Computed values

In2TaVO8 (Amm2) / PBEsol / energy of mixing from InVO4 and InTaO4 in the Cmcm structure 7.595 meV/atom / hole mass (harmonic mean over directions) 1.671 m_e